DFT results

With DFT-PBEsol, we obtain for CsCuF<sub>3</sub>(1 0 0) (#140) (12.9 Å film) (remark: doubtful) a density of states within about 0.2 eV of the Fermi level of 0.219 states/eV per atom. Calculations on a 2D form of W<sub>2</sub>MoS<sub>6</sub> (#8) (1 layer) with DFT (LDA) yield an ionization potential of 6.02 eV. Calculations on the (001) surface of MgGaAs (C2) (15.0 Å film) with HSE12 yield a density of states within about 0.2 eV of the Fermi level of 0.035 states/eV per atom. With DFT-HSE06, we obtain for Nb2CN (P63/mmc) a theoretical band gap of 0.00 eV. Calculations on the (10-10) surface of GdOs2 (P63/mmc) (13.7 Å film) with MACE-MPA-0 (machine-learned potential) yield a surface energy of 1.82 J/m². Calculations on Sc<sub>2</sub>NbPt<sub>9</sub> (#123) with DFT-PBEsol yield a density of states within about 0.4 eV of the Fermi level of 0.399 states/eV per atom. Calculations on a neutral Al vacancy (V<sub>Al</sub>) (site 3 of 3) in AgAl<sub>5</sub> (#123) (24-atom cell) with DFT-HSE06 yield a density of states within about 0.4 eV of the Fermi level of 0.344 states/eV per atom. Calculations on the (010) surface of InAlTe3 (P21/c) (12.2 Å film) with DFT-HSE06 yield an ionization potential of 6.04 eV. With optB86b-vdW, we obtain for a 2D form of ordered W<sub>0.5</sub>Mo<sub>0.5</sub>S<sub>0.5</sub>Se<sub>1.5</sub> (#11) (4 layers) an electron affinity of 3.97 eV. With DFT-r2SCAN, we obtain for a neutral Ag vacancy in Y3Au2Ag (P4/mmm) (24-atom cell) a mean outward shift of the defect site's first shell of neighbours of -0.025 Å and a largest shift of a host atom of 0.055 Å. Calculations on Hf<sub>2</sub>FePtSb<sub>2</sub>(1 1 0) (#122) (10.9 Å film) with DFT-PBEsol yield a surface energy of 1.84 J/m². With DFT (LDA), we obtain for Au<sub>2</sub>AgSn<sub>4</sub> (#166) a density of states within about 0.2 eV of the Fermi level of 0.417 states/eV per atom. Calculations on a 2D form of ordered ZrS<sub>1.75</sub>Se<sub>0.25</sub> (#8) (3 layers) with rVV10 yield a cleavage energy of 0.43 J/m². With DFT-PBEsol, we obtain for SrPtGe(0 0 1) (#198) (6.6 Å film) a density of states within about 0.2 eV of the Fermi level of 0.512 states/eV per atom. Calculations on Ta replacing Nb (Ta<sub>Nb</sub>) in NbVSb<sub>4</sub> (#8) (1 in 6) with GAM yield a density of states within about 0.4 eV of the Fermi level of 0.424 states/eV per atom. With SevenNet-l3i5 (machine-learned potential), we obtain for FeSi4As3P (P1) an energy of mixing from FeSi4P4 and FeSi4As4 in the P1 structure of 1.585 meV/atom. With HSEsol, we obtain for a neutral Zn vacancy (V<sub>Zn</sub>) in Ti<sub>2</sub>ZnSn (#123) (32-atom cell) a density of states within about 0.4 eV of the Fermi level of 0.547 states/eV per atom. Calculations on a neutral Pd vacancy (V<sub>Pd</sub>) in Y<sub>4</sub>Rh<sub>3</sub>Pd (#123) (32-atom cell) with DFT-r2SCAN yield a density of states within about 0.4 eV of the Fermi level of 0.498 states/eV per atom. With LDA+U, we obtain for Ti substituting for Mg (site 2 of 2) in Mg3V2O8 (Cmce) (1 in 6) a theoretical gap between filled and empty levels of 1.208 eV. With r2SCAN+rVV10, we obtain for Pb substituting for Ti (site 1 of 7) in Ti7WC6N2 (Pm) (1 in 14) a density of states within about 0.4 eV of the Fermi level of 0.294 states/eV per atom. Calculations on MgRuCoGe(1 1 0) (#216) (18.8 Å film) with DFT-PBEsol yield a density of states within about 0.2 eV of the Fermi level of 0.844 states/eV per atom. Calculations on a sheet of NbMoS4 (under +4% of biaxial strain in its plane) with DFT-PBEsol yield a density of states within about 0.4 eV of the Fermi level of 0.508 states/eV per atom. With DFT-PBEsol, we obtain for the (100) surface of Hf2Zr3C5 (C2/m) (14.2 Å film) a density of states within about 0.2 eV of the Fermi level of 0.378 states/eV per atom. With DFT-PBEsol, we obtain for Al<sub>4</sub>N<sub>2</sub>AsP (#9) a volume of 14.9 Å³ per atom. With SCAN, we obtain for Sn replacing Sb (Sn<sub>Sb</sub>) in ordered Al<sub>0.75</sub>Ga<sub>0.25</sub>Sb<sub>0.75</sub>As<sub>0.25</sub> (#160) (8.33% Sn) a theoretical widest gap near the Fermi level of 0.264 eV and a theoretical gap between filled and empty levels of 0.000 eV. With HSE06+D3, we obtain for CaMgP<sub>2</sub>Se<sub>6</sub> (#146) a lattice constant a of 6.577 Å, a lattice constant c of 20.86 Å, a density of 3.826 g/cm³, a mean distance to the nearest neighbour of 2.320 Å and a mean spacing of the layers of 6.953 Å. Calculations on Au substituting for Co in Mn2CoAl (F-43m) (1 in 8) with DFT-r2SCAN yield a substitution energy of -0.22 eV. With DFT-PBEsol, we obtain for a neutral N vacancy (V<sub>N</sub>) (site 3 of 4) in TaMo<sub>4</sub>CN<sub>4</sub> (#156) (40-atom cell, from the pure elements) a defect formation energy of 1.43 eV. With HSEsol, we obtain for the (11-20) surface of SrTiSb2 (R-3m) (4.1 Å film) a theoretical band gap of 1.26 eV. Calculations on CoPt<sub>3</sub>Ni<sub>3</sub> (#44) with TM yield a density of states within about 0.2 eV of the Fermi level of 1.054 states/eV per atom, a spin polarisation near the Fermi level of -61.53 % and a largest spin moment on one atom of 1.938 μB. Calculations on a neutral Pd vacancy in Mn2Pt9Pd (P4/mmm) (48-atom cell, from the pure elements) with BEEF-vdW (remark: doubtful: it includes the strain energy of another functional's geometry) yield a defect formation energy of 0.68 eV. With DFT-HSE06, we obtain for Sr<sub>3</sub>Al<sub>2</sub>SnGe (#44) a density of states within about 0.4 eV of the Fermi level of 0.245 states/eV per atom.